DFT results

BaSi6N8 (Imm2); r²SCAN; heat of formation -1.31 eV atom⁻¹
wurtzite MgTe (P63mc), (11-20) surface, sites: 1; the study of adsorption in the RPA (on RPBE's orbitals and r²SCAN+rVV10's structures); adsorption energy of CO in the random phase approximation -0.32 eV
BaZr5O11 (P2_1/c); r²SCAN; hole polaron level depth (ε_pol − E_VBM) 2.48 eV; hole self-trapping energy 1.031 eV
AgMg2InTe4 (I-42m); HSE06; cell volume per atom 34.0 Å^3/atom
La2NbO5 (C2/m), (31-1) facet; r²SCAN; E_surf 0.89 J/m^2
Bi6SbO12 (R-3), (11-20) surface; r²SCAN; work function Φ 4.03 eV
LaMg3Rh (P2_1/m), (011) facet; r²SCAN; work function Φ 2.98 eV
Cu2GeTeS2 (Cc); the study of doping limits (r²SCAN, against HSE06's band edges); p-type doping limit above the VBM -0.46 eV; upper limit of the Fermi level under n-type doping, measured down from the CBM 0.43 eV
LiNb18Ga11 (C2); r²SCAN; cell volume per atom 16.7 Å^3/atom
LaPtGaH2 (P6_3/mmc); r²SCAN; crystallographic density Dx 9.26 g/cm^3; energy above the convex hull of competing phases -4 meV per atom; atomization energy per atom 4.25 eV atom⁻¹; total DOS at the Fermi energy 0.64 per eV per atom
Cd2Ge2AsP3 (C2); HSE06; calculated VBM–CBM gap 1.35 eV
NdH2Cl (R-3m); derived from HSE06, and from the study of doping limits (r²SCAN+rVV10, against HSE06's band edges); Fermi energy range ΔEF between the two doping limits 1.81 eV